Simulation summary

orthorhombic intermetallic CrRh₂(010) slab in Cmcm, #63, 13.7 Å thick by HSE -> work function Φ 4.85 eV
tetragonal intermetallic WZnAl₂(100) slab in I4̄m2, #119, 3.7 Å thick by DFT-LDA -> work function Φ 4.25 eV
orthorhombic intermetallic Nb₂W₂Mo(010) slab in Fmm2, #42, 9.0 Å thick by r2SCAN+rVV10 -> work function Φ 4.75 eV
Nb2CN in P-6m2, (11-20) surface, 6.0 Å film by HSE -> work function Φ 3.93 eV
orthorhombic intermetallic Fe₆PdNi₅(010) slab in Cmmm, #65, 15.9 Å thick by HSE12s -> work function Φ 4.20 eV
tetragonal intermetallic Zr₃NbCu₂(101) slab in P4/mmm, #123, 9.3 Å thick by HSE12s -> work function Φ 3.58 eV
monoclinic intermetallic Ag₅Al₆(001) slab in C2/m, #12, 13.3 Å thick by HISS -> work function Φ 4.48 eV
Rb2AcOsO6 in Fm-3m, (110) surface, 6.1 Å film by GGA-PBEsol -> work function Φ 3.08 eV